Simulation summary

1. InGa3AlN5 (Cm, monoclinic), uniaxially strained by +1% along [100]: PBE maximum distance from N to its first-shell neighbors 2.181 Å, ⟨ε⊥⟩ -0.197 %